With r²SCAN+rVV10, we obtain for C₃₆H₁₆F₁₀O₂ (P1̄, #2) a number of 2p electrons per fluorine atom in filled states of 5.1 and an occupied F 2p band center relative to the valence band maximum of -6.37 eV.

With r2SCAN, we obtain for ordered Ga₀.₃₇₅Al₀.₆₂₅ (Cmmm, #65) a reflectivity (450 nm) of 93 %, a reflectivity (550 nm) of 92 %, a reflectivity (633 nm) of 92 % and a reflectivity (650 nm) of 92 %.

With r2SCAN, we obtain for YMn4B4 (P2/c) a minimum B–B interatomic distance of 1.70 Å, a shortest Mn–B bond length of 2.05 Å and a shortest Y–B bond length of 2.69 Å.

Calculations on KRa₂Ni₂F₉ (R3m, #160) with r²SCAN+U yield an E(VB) − E(VB−1) in the spin channel of the valence-band maximum of 0.00 eV and a separation of the valence-band edges of the two spin channels of 0.07 eV.